First-principles data

[DFT-PBEsol] isolated Pt adatom on Rh(111) under 3% biaxial tensile strain (remark: the same calculation in r2SCAN+rVV10 missed its lab check on metal adatoms): adatom adsorption energy E_ads (gas-phase atom as zero, negative if bound) = -5.258 eV
[RPBE] P_1 on Al(100) (remark: not checked against measurements): adatom adsorption energy E_ads (gas-phase atom as zero, negative if bound) = -4.202 eV
[DFT-PBEsol] Os_1 on Ir(100) (remark: the same calculation in r2SCAN+rVV10 missed its lab check on metal adatoms): adatom adsorption energy E_ads (gas-phase atom as zero, negative if bound) = -7.850 eV
[RPBE] a single Cu adatom on Pt(111) with a quarter monolayer of S (remark: the same calculation in r2SCAN+rVV10 missed its lab check on metal adatoms; the added element's arrangement is assumed): adatom adsorption energy E_ads (gas-phase atom as zero, negative if bound) = -2.178 eV